DFT results

K2MnF5·H2O in P21/m, no. 11 was studied in r2SCAN+U, where its electrons per atom (filled shells, H 1s) equals 0.3, its band centre from the valence band top (filled shells, H 1s) equals -7.22 eV, its electrons per atom (filled shells, F 2p) equals 5.7 and its band centre from the valence band top (filled shells, F 2p) equals -3.54 eV.

Mn2Ga4O9 in C2/c, no. 15 was studied in r2SCAN+U, where its electron density of states mass equals 8.2 m_e, its effective density of conduction states at 300 K equals 5.9e+20 per cm³, its distance to the next conduction band of its spin equals 0.00 eV, its hole mass equals 7.7 m_e, its hole density of states mass equals 8.3 m_e and its effective density of valence states at 300 K equals 6e+20 per cm³.

Within r2SCAN meta-GGA, Mg2MnNi3 in P63/mmc is found to have a resistivity times mean free path along worst axis of 15.3 ×10⁻¹⁶ Ω m² and a spin polarisation of current of 12 %.

Within r2SCAN meta-GGA, SrMgSF2 in P4mm, no. 99 is found to have a gap slope with pressure of 97.1 meV/GPa, a calculated gap slope with log volume of -5.70 eV, a calculated least direct gap slope with log volume of -5.70 eV and a hydrostatic bulk modulus of 58.7 GPa.

Mg3GaBi2 in C2/m, no. 12 was studied in r2SCAN+rVV10, where its mean interband ε2 from 800 to 2500 nm equals 29.

Within r2SCAN meta-GGA, Au3InSb in Cmcm, no. 63 is found to have a resistivity times mean free path along worst axis of 35.6 ×10⁻¹⁶ Ω m².

Within r2SCAN meta-GGA, WPt3 in Pmmn, no. 59 is found to have an absorption of a small sphere in water (400 to 700 nm) of 7.0 μm²/μm³ and an absorption of a small sphere in water (700 to 1350 nm) of 2.9 μm²/μm³.

La6SnAs4 in Cmcm, no. 63 was studied in r2SCAN+rVV10, where its energy of formation equals -1.5 eV/atom.